Simulation summary

[r²SCAN] monoclinic Cu₂GeS₃(010), terminated by CuGeS₂ over Cu₂S₂: out-of-plane displacement of outer germanium atoms (positive away from the slab centre) = -0.47 angstrom, out-of-plane displacement of outer copper atoms (positive away from the slab centre) = -0.51 angstrom, out-of-plane displacement of outer sulfur atoms (positive away from the slab centre) = 0.19 angstrom